Calculated properties

TASK gives a near-interface H-decorated C_Si defect in the polar-face SiO<sub>2</sub>/4H-SiC stack (in the 4H-SiC, 5.8 Å away from interface 1 with SiO<sub>2</sub>, Si face (0001)) (remark: one site in one model; shallow levels aren't counted; the passivant doesn't stay bonded at the defect) a lowest-formation-energy charge state with the Fermi level at the valence band edge of 4H-SiC of 1 e and a stable charge state for E<sub>F</sub> at the 4H-SiC conduction band minimum of -1 e.

optB88-vdW on rev-vdW-DF2 geometries predicts that an ordered monolayer of the amine C6H7N (R-NH2 → RNH2*, R = phenyl) on clean Cu(111) (remark: this kind of calculation missed its lab check; at one density or more, not every molecule is bonded to the surface) has a SAM packing density with the lowest energy per adsorbate (3.64 vs 4.55 vs 5.21) of 3.64 molecules/nm².

r²SCAN predicts that the 12 O atoms (those within 4 Å of the defect) at an O vacancy (charge 0; the missing O was bonded to 2 In and 1 Zn; nearest metals In at 1.8 Å, In at 1.9 Å, Zn at 2.0 Å, Ga at 3.0 Å and Zn at 3.4 Å) in amorphous InGaZnO4 (cooled at 3 K/ps) (remark: not checked against measurements; a learned potential made the glass) has an average initial-state O 1s core-level binding energy shift relative to the same atoms in the defect-free structure of -0.05 eV.

r²SCAN predicts that Mo (space group Im-3m, no. 229) (under uniaxial tension along [110], all other stress components relaxed) (remark: not checked against measurements; approximate; only a few wavevectors were tested) has a true stress at the onset of the first instability (soft phonon mode) of 39.4 GPa and a tensile engineering strain at first instability of 20.1 %.

transition-state theory on rev-vdW-DF2//r²SCAN+rVV10 predicts that the reaction O-H* + HfCl4 → O-HfCl3* + HCl at a full inhibitor layer of butylphosphonic acid (bound by BuPO3H2 + OH* → PC4H10O3* + H2O; 3.4 per nm²) on amorphous TiO<sub>2</sub> film surface with an areal OH density of 4.1/nm² (1.46 nm² periodic slab, gas held at 10 Pa) (remark: not checked against measurements; a surface atom is drawn up, over an unknown barrier; from a constrained structure, not a true saddle; one patch of a glass that a learned potential made; with estimated vibrations) has a log10[k(250 °C)/s⁻¹] for the adsorbed precursor state reacting of -17.0.

dielectric-dependent range-separated hybrid r²SCAN gives freestanding monolayer h-BN with B substituted at the N site a lowest-energy charge state for a mid-gap Fermi level of 0.00 e, a stable charge state, max. of 1 e and a lowest thermodynamically stable charge state of -1 e.

HSE06-D3(BJ)//r²SCAN+rVV10 gives the etch step (*Si)SiH3 + H(g) → *Si• + SiH4(g) (H• breaking the last Si-Si back bond; once the site has reacted with 2 H2) on mono-H-terminated Si(100)-(2×1) (one H bonded to each dimer atom) (surface unit cell of 1.18 nm²) (remark: not checked against measurements) an energy change of reaction, separated reactants to products after desorption of -1.16 eV, a reaction energy with products still adsorbed, relative to the separated reactants of -1.53 eV and an E<sub>des</sub> of the gaseous product of 0.36 eV.

PBEsol ΔSCF on HSE06 geometries gives an O atom (bonded to 2 Si at 1.62 to 1.65 Å with an angle of 139°; 3.3 Å from the defect's centre; 0.6 Å into the amorphous SiO2 from the Si/SiO2 interface at the channel's lower face) at a Si dangling bond (backed by three Si, a centre of the Pb family) (charge 0; spin moment 1 μB; 0.9 Å into the Si from the Si/SiO2 interface at the channel's lower face) in a stack of HfO<sub>2</sub>-on-SiO<sub>2</sub> dielectric stack on the (110) surface of silicon (remark: atoms' shifts narrowly missed their lab check; one small model of the interface) an initial-state part of the defect-induced O 1s BE shift (same atom, with vs. without the defect) of 0.02 eV and a final-state contribution to the O 1s core-level shift relative to the same atom without the defect of -0.01 eV.

r²SCAN+rVV10 predicts that the etch step (*O)2Si(OH)2 + HCOOH(g) → (*O)Si(OCHO)(OH)2 + *OH (HCOOH breaking the Si-O back bond; once the site has reacted with 1 H2O) on a-SiO<sub>2</sub> with 4.1 surface OH sites per nm² (reacting Si initially has O nearest neighbors at 1.61, 1.63, 1.63 and 1.63 Å and loses its bond to the one at 1.63 Å, 1.45 nm² cell) (remark: one patch of a glass that a learned potential made; one site of one small amorphous model; the surface is metastable, as it has a lower form) has a slab valence band maximum (VBM) including surface states, relative to vacuum, before reaction of -8.05 eV, a vacuum-aligned LUMO level of the starting slab of -1.75 eV and a change in surface-normal dipole per cell at the TS vs. the pre-reaction surface (outward positive) of 0.16 e Å.

RPBE//rev-vdW-DF2 predicts that the reaction CH2CO* → CH2C* + O* on Ru(10-15) has a barrier height from the adsorbed reactant to the transition state of 0.45 eV and a transition-state energy relative to the gas-phase reactant of -0.82 eV.

r²SCAN+rVV10 predicts that a surface O atom (bonded to 2 Hf, and to C of the adsorbate; level with the adsorbate-free surface's top heavy atom) beside intact adsorbed HCOOH on clean (-111) face of HfO<sub>2</sub> in the monoclinic phase (surface coverage 0.76 nm⁻²) (remark: at best metastable, as a reacted form is lower) has a smallest bond length d(O–Hf) of 2.10 Å, an O-Hf bond length (max) of 2.22 Å and a bond length between surface O and adsorbate C of 1.39 Å.

HSE06 ΔSCF gives an N atom (bonded to 1 Al at 1.90 Å and 3 Ga at 1.95 to 1.96 Å; 5.9 Å into the Al0.25Ga0.75N from the interface at the N face (000-1) of Al0.25Ga0.75N) in a stack of SiO<sub>2</sub>/Al<sub>0.25</sub>Ga<sub>0.75</sub>N stack with interfaces on the polar Al<sub>0.25</sub>Ga<sub>0.75</sub>N faces (remark: atoms' shifts narrowly missed their lab check; one small model of the interface) a ΔE<sub>B</sub>(N 1s) referenced to the average line position inside the Al<sub>0.25</sub>Ga<sub>0.75</sub>N of 0.01 eV.

PBEsol in Quantum ESPRESSO on r²SCAN+rVV10 geometries predicts that a slab model of the orthorhombic Pca21 ZrO<sub>2</sub> (100) surface (free-standing, 12 cation layers) (bulk polarization along c, pristine surfaces) (remark: not checked against measurements) has a γ<sub>surf</sub> (mean of both faces) of 1.48 J m⁻².

r²SCAN+rVV10//rev-vdW-DF2 predicts that the AlH(Me-amd) fragment at the Al/Ir-terminated IrAl (110) surface (Me-amd: N,N'-dimethylacetamidinate) (remark: the same calculation in rev-vdW-DF2 missed its lab check; a bond is so stretched that an adsorbate may be little more than its pieces) has an energy of formation from Al(s), CH<sub>4</sub>(g), NH<sub>3</sub>(g) and H<sub>2</sub>(g) of 0.84 eV.

rev-vdW-DF2 gives CH3C(CH2)(CH3)NH2 adsorbed on Ir(111) a closest C(ads)–Ir(surf) contact of 2.13 Å, a closest N(ads)–Ir(surf) contact of 2.14 Å, a longest C-C bond length in the adsorbate of 1.54 Å and a r(C–N) within the adsorbate of 1.51 Å.

scalar-relativistic ωB97M-V gives a neutral P atom interacting with a neutral Sr atom in vacuum (lowest state found, E(AB) − E(A) − E(B)) (remark: not checked against measurements) an interaction energy ΔE<sub>int</sub> at 0.5 Å of 1146.4 eV, an interaction energy ΔE<sub>int</sub> at 0.6 Å of 646.5 eV, an interaction energy ΔE<sub>int</sub> at 0.7 Å of 398.4 eV, an interaction energy ΔE<sub>int</sub> at 0.8 Å of 263.0 eV, an interaction energy ΔE<sub>int</sub> at 0.9 Å of 178.2 eV and an interaction energy ΔE<sub>int</sub> at 1 Å of 120.0 eV.